Crystal; Case; Functional; Remark; ¹¹⁵In NQCC (C_Q) [MHz]
amorphous In-Ga-Zn oxide (In:Ga:Zn = 1:1:4); "In atom (bonded to 5 O; 3.17 Å from the defect) at interstitial H (charge -1; as a hydroxyl; nearest metals Zn at 2.4 Å, Zn at 2.5 Å, Ga at 2.5 Å, Ga at 2.8 Å and In at 3.2 Å)"; LAK on r2SCAN geometries; "such values missed their lab check, which had only other elements; a learned potential made the glass; it may ionize in a larger cell; metals trap two of the electrons, and in HSE06 such forms are almost never as stable as charge +1; includes a lasting rearrangement of the glass"; 158
a-InGaZnO4 (cooling rate 270 K/ps); "In atom (bonded to 5 O; 3.39 Å from the defect) at interstitial H (charge -1; as a hydroxyl; nearest metals Zn at 2.4 Å, Zn at 2.5 Å, Ga at 2.5 Å, Zn at 2.9 Å and Zn at 3.1 Å)"; LAK on r2SCAN geometries; "such values missed their lab check, which had only other elements; a learned potential made the glass; metals trap two of the electrons, and in HSE06 such forms are almost never as stable as charge +1"; -144